DFT results

With DFT-r2SCAN, we obtain for V<sub>36</sub>Rh<sub>17</sub>GeC<sub>18</sub> (#187) a density of 7.85 g/cm³, an energy above competing phases of 21 meV/atom, a cohesive energy of 6.13 eV/atom and a states at Fermi level of 0.74 per eV per atom. With DFT-r2SCAN, we obtain for the (100) surface plane of Fe<sub>2</sub>Ni<sub>8</sub>Ge (#12) a work function of 4.7 eV. With DFT-r2SCAN, we obtain for the (101) surface plane of Na<sub>4</sub>PbO<sub>4</sub> (#2) an ionization energy of 4.8 eV. With DFT-HSE06, we obtain for BaCu<sub>3</sub>S<sub>3</sub> (#63) a theoretical band gap of 0.0 eV. With r2SCAN+rVV10, we obtain for the (021) surface plane of ZrTa<sub>2</sub>C (#65) a surface energy of 2.9 J/m2. With r2SCAN+rVV10, we obtain for In<sub>4</sub>SnSe<sub>8</sub> (#81) a net magnetic moment of 0.0 μB/atom. With DFT-r2SCAN, we obtain for Fe47NiGe16 (I4/mmm) a largest atomic moment of 2.77 μB, a magnetisation of 1.82 T, a size of the spin polarisation at Fermi level of 9 % and a lead of parallel spins over the best other order of 50 meV per magnetic atom. Calculations on Pb2MoO5 (C2/m) with DFT-r2SCAN yield an elongation of the equilibrium shape of 1.24, a flatness of the equilibrium shape of 1.313, a share of the equilibrium shape on its main form of face of 54 %, a mean surface energy of the equilibrium shape of 0.30 J/m², a formation energy of a 5 nm particle of -1.752 eV per atom and a sphericity of the equilibrium shape of 0.88. Calculations on ZnAlON (#26) with evGW0 yield a theoretical band gap of 4.4 eV. With r2SCANh, we obtain for AgCu7Ga8O16 (C2/m) a volume of 11 Å³/atom. With G0W0 from r2SCAN, we obtain for InNbO4 (P2/c) (start: r²SCAN) a least direct gap by G0W0 from r2SCAN of 5.18 eV and an excess of the least direct gap over the band gap by G0W0 from r2SCAN of 0.11 eV. With DFT-r2SCAN, we obtain for the (201) surface of Y3Ni19B10 (C2/m) (no spin) a surface energy of 2.4 J/m2.